Computed values

GeO6Si2 (C2)
functional: DFT-PBEsol
remark: doubtful
harmonic average of the effective mass of holes over crystal directions: 3.368 mₑ

GeO4Sn (P21/c), biaxially strained by -0.5% in the (001) plane
functional: revPBE+D3
harmonic average of the effective mass of holes over crystal directions: 1.554 mₑ

indium(III) phosphide, biaxially strained by -2% in the (001) plane
functional: DFT-PBE
harmonic average of the effective mass of holes over crystal directions: 0.097 mₑ
energy relative to the unstrained structure: 5.810 meV per atom
mean in-plane stress (negative in compression): -1.791 GPa
lab value: unstrained InP (F-43m): hole mass 0.64 m_e

GaInO6Sc2 (P-3m1)
functional: DFT-PBEsol
harmonic average of the effective mass of holes over crystal directions: 0.653 mₑ

PbSrTiSnO6 (P4/mmm)
functional: vdW-DF-C09
remark: doubtful
harmonic average of the effective mass of holes over crystal directions: 1.264 mₑ

cobalt dibromide (P-3m1)
functional: rVV10
harmonic average of the effective mass of holes over crystal directions: 0.795 mₑ
max. atomic spin moment ms: 2.467 μ_B
lab value: ordered moment 2.8 μB (hexagonal, for Co, neutron diffraction)

lithium manganese arsenate (I-4), [001] axis strained uniaxially by -0.8%
functional: DFT-PBE
remark: doubtful
harmonic average of the effective mass of holes over crystal directions: 8.890 mₑ

SnSi5C6 (P3m1), -1.2% biaxial strain in the (0001) plane
functional: GFN1-xTB (tight binding)
harmonic average of the effective mass of holes over crystal directions: 1.176 mₑ
energy relative to the unstrained structure: 5.241 meV per atom
mean in-plane stress (negative in compression): -6.155 GPa

Mg5O7Zn2 (C2/m), [010] axis strained uniaxially by +4.5%
functional: DFT-PBEsol
harmonic average of the effective mass of holes over crystal directions: 2.171 mₑ
energy relative to the unstrained structure: 10.76 meV per atom
σ (uniaxial, tension positive): 7.543 GPa

Mg3Te8Zn5 (Pm)
functional: LAK
harmonic average of the effective mass of holes over crystal directions: 0.382 mₑ

Ba3O7Zr2 (I4/mmm)
functional: DFT-r2SCAN
remark: doubtful
harmonic average of the effective mass of holes over crystal directions: 1.495 mₑ

Ge2Hf2O10Zr (R3m)
functional: vdW-DF
harmonic average of the effective mass of holes over crystal directions: 1.604 mₑ

Ga2S2Te (I41md), +0.8% biaxial strain in the (001) plane
functional: DFT-PBEsol
remark: doubtful
harmonic average of the effective mass of holes over crystal directions: 0.501 mₑ

HfO8Zr3 (Immm)
functional: DFT-PBE
harmonic average of the effective mass of holes over crystal directions: 2.036 mₑ

AlAs4BGa2 (Pm)
functional: PBE+D3(BJ)
harmonic average of the effective mass of holes over crystal directions: 0.146 mₑ

SnSi7Ge8 (Cm), -1.2% biaxial strain in the (100) plane
functional: GFN1-xTB (tight binding)
remark: doubtful: the gap is so narrow that the bands may be inverted
harmonic average of the effective mass of holes over crystal directions: 0.191 mₑ

AsGa2P (P3m1), [0001] axis strained uniaxially by +1.6%
functional: DFT (LDA)
harmonic average of the effective mass of holes over crystal directions: 0.165 mₑ
energy relative to the unstrained structure: 2.707 meV per atom
σ (uniaxial, tension positive): 2.682 GPa

Cd3ZnTe4 (Cm), -1.5% biaxial strain in the (001) plane
functional: GLLB-SC
harmonic average of the effective mass of holes over crystal directions: 0.254 mₑ

PbGeSSe (Pmn21), +3% shear strain between [001] and [100]
functional: RPBE
harmonic average of the effective mass of holes over crystal directions: 0.470 mₑ

BiInS3 (R3c)
functional: DFT-PBEsol
harmonic average of the effective mass of holes over crystal directions: 0.767 mₑ
modulus of rigidity (Hill average): 15.86 GPa
Young's modulus (Voigt–Reuss–Hill average): 43.73 GPa
elastic stiffness constant C11: 91.49 GPa
elastic stiffness constant C12: 63.42 GPa

Al3GaN4 (P3m1)
functional: revPBE+D3(BJ)
harmonic average of the effective mass of holes over crystal directions: 0.729 mₑ

CsF6TiTl (P3m1)
functional: DFT-PBEsol
remark: doubtful
harmonic average of the effective mass of holes over crystal directions: 2.699 mₑ

TiSiO4 (C2), -1% biaxial strain in the (010) plane
functional: WC
remark: doubtful
harmonic average of the effective mass of holes over crystal directions: 2.101 mₑ

C2CsLuO6 (C2/c), at p = 5 GPa
functional: MS2
remark: doubtful
harmonic average of the effective mass of holes over crystal directions: 2.926 mₑ

Ga2InP3 (Cmc21)
functional: PW91
harmonic average of the effective mass of holes over crystal directions: 0.189 mₑ

HfMg4O8Ti (P2221)
functional: AM05
remark: doubtful
harmonic average of the effective mass of holes over crystal directions: 1.327 mₑ

N2O3Rb2SSe2 (Pm), biaxially strained by -0.8% in the (001) plane
functional: DFT-PBEsol
remark: doubtful
harmonic average of the effective mass of holes over crystal directions: 2.971 mₑ

GaAlAsSb (R3m)
functional: DFT-r2SCAN
harmonic average of the effective mass of holes over crystal directions: 0.150 mₑ

GaO4TlZn (R3m), +2% strain along the [11-20] axis, no transverse cell relaxation
functional: DFT-PBE
remark: doubtful: the gap is so narrow that the bands may be inverted
harmonic average of the effective mass of holes over crystal directions: 2.001 mₑ

AlN2Sc (R-3m), (10-10) biaxial strain, ε∥ = +1%, ε⊥ = 0
functional: rev-vdW-DF2
harmonic average of the effective mass of holes over crystal directions: 0.482 mₑ
energy relative to the unstrained structure: 3.384 meV per atom
mean in-plane stress (negative in compression): 5.375 GPa

Ga3InN4 (P3m1), [0001] axis strained uniaxially by -1%
functional: DFT-PBEsol
harmonic average of the effective mass of holes over crystal directions: 0.401 mₑ
energy relative to the unstrained structure: 1.358 meV per atom
σ (uniaxial, tension positive): -3.085 GPa

InGaN2 (P3m1), +1.5% uniaxial strain along [1-100]
functional: DFT-r2SCAN
harmonic average of the effective mass of holes over crystal directions: 0.237 mₑ
energy relative to the unstrained structure: 1.845 meV per atom
σ (uniaxial, tension positive): 3.045 GPa